formula, system, theory, remark, total electron-impact ionization cross section at 50 eV [Å²], total electron-impact ionization cross section at 70 eV [Å²], total electron-impact ionization cross section at 100 eV [Å²], total electron-impact ionization cross section at 200 eV [Å²], total electron-impact ionization cross section at 500 eV [Å²], total electron-impact ionization cross section at 1000 eV [Å²]
gaseous Mo(C4H6)(CO)2, name: (butadiene)dicarbonylmolybdenum, binary-encounter-Bethe (BEB) theory on G0W0 levels//ωB97X-D3(BJ), not checked against measurements, 22.4, 23.7, 23.1, 18.5, 11.0, 6.68
gaseous InMe2(Me-amd), "name: (N,N'-dimethylacetamidinato)dimethylindium", binary-encounter-Bethe (BEB) theory on G0W0 levels//ωB97X-D3(BJ), not checked against measurements, 25.9, 27.3, 26.6, 21.3, 12.6, 7.70
gaseous Ta(OH)4, name: tetrahydroxotantalum, binary-encounter-Bethe (BEB) theory on G0W0 levels//ωB97X-D3(BJ), not checked against measurements, 12.4, 13.5, 13.5, 11.4, 6.98, 4.31
gaseous LaH(tBu)2, name: bis(tert-butyl)hydridolanthanum, binary-encounter-Bethe (BEB) theory on G0W0 levels//ωB97X-D3(BJ), not checked against measurements, 31.3, 32.3, 30.7, 23.6, 13.5, 8.10
gaseous GeF, name: fluorogermylidyne radical, binary-encounter-Bethe (BEB) theory on G0W0 levels//ωB97X-D3(BJ), not checked against measurements, 4.61, 4.79, 4.64, 3.71, 2.22, 1.36
gaseous Mo(NH2)4, name: tetraamidomolybdenum, binary-encounter-Bethe (BEB) theory on G0W0 levels//ωB97X-D3(BJ), not checked against measurements, 18.7, 19.5, 18.9, 14.9, 8.77, 5.31
gaseous Ga(allyl), name: (allyl)gallium, binary-encounter-Bethe (BEB) theory on G0W0 levels//ωB97X-D3(BJ), not checked against measurements, 11.7, 12.0, 11.5, 9.12, 5.50, 3.42
gaseous ScH(iPr)2, name: hydridodiisopropylscandium, binary-encounter-Bethe (BEB) theory on G0W0 levels//ωB97X-D3(BJ), not checked against measurements, 22.8, 23.7, 22.7, 17.6, 10.2, 6.12
gaseous RhCp(vtms), name: (cyclopentadienyl)(vinyltrimethylsilane)rhodium, binary-encounter-Bethe (BEB) theory on G0W0 levels//ωB97X-D3(BJ), not checked against measurements, 38.1, 39.5, 38.0, 29.7, 17.3, 10.4
gaseous Mo(CO)2(CNMe), name: dicarbonyl(methyl isocyanide)molybdenum, binary-encounter-Bethe (BEB) theory on G0W0 levels//ωB97X-D3(BJ), not checked against measurements, 20.4, 21.4, 20.9, 16.8, 10.0, 6.11
gaseous Mo(NtBu)(OH), name: (tert-butylimido)(hydroxo)molybdenum, binary-encounter-Bethe (BEB) theory on G0W0 levels//ωB97X-D3(BJ), not checked against measurements, 21.0, 22.2, 21.6, 17.2, 10.1, 6.14
gaseous SnMe3(NiPr2), name: (diisopropylamido)trimethyltin, binary-encounter-Bethe (BEB) theory on Hartree-Fock orbitals with an ωB97M-V threshold, not checked against measurements, 29.3, 31.0, 30.0, 23.5, 13.7, 8.24
gaseous W(CO)5(OH2), name: aquapentacarbonyltungsten, binary-encounter-Bethe (BEB) theory on G0W0 levels//ωB97X-D3(BJ), not checked against measurements, 22.4, 24.3, 24.4, 20.3, 12.4, 7.65
gaseous Hf(SH), name: (sulfanyl)hafnium, binary-encounter-Bethe (BEB) theory on G0W0 levels//ωB97X-D3(BJ), not checked against measurements, 11.4, 11.1, 10.1, 7.33, 4.05, 2.40
gaseous Zr(MeCp)(OMe), name: methoxo(methylcyclopentadienyl)zirconium, binary-encounter-Bethe (BEB) theory on G0W0 levels//ωB97X-D3(BJ), not checked against measurements, 25.7, 26.6, 25.6, 20.0, 11.6, 7.04
gaseous InMe2(iPr-amd), "name: (N,N'-diisopropylacetamidinato)dimethylindium", binary-encounter-Bethe (BEB) theory on G0W0 levels//ωB97X-D3(BJ), not checked against measurements, 36.8, 38.9, 37.8, 30.0, 17.7, 10.8